Calculated properties

According to PBEsol, ScTa₂Ga₄ in I4/mmm has a formation energy per atom of -0.41 eV/atom.
According to LDA, CsLi2As in R-3m has a formation energy per atom of -0.63 eV/atom.
According to MS2, ordered Cs₁.₅K₀.₅S in P-4m2 (remark: doubtful: it includes the strain energy of another functional's geometry) has a formation energy per atom of -1.13 eV/atom.
According to PET-MAD-S 1.6 (machine-learned potential), InGaScP₃ in P6₃mc has a formation energy per atom of -0.64 eV/atom.
At the rVV10 level, Mg₂PbSiP₄ in I-4 (remark: doubtful: it includes the strain energy of another functional's geometry) shows a formation energy per atom of -0.28 eV/atom.
According to r2SCAN+SOC, ordered Sr₂Sb₀.₅As₀.₅ in Cmcm has a formation energy per atom of -1.04 eV/atom.
According to PBEsol, Au₂GeSb in R3m has a formation energy per atom of 0.02 eV/atom.
According to HSE06, Ag₂MgGeS₂Te₂ in Fmm2 has a formation energy per atom of -0.46 eV/atom.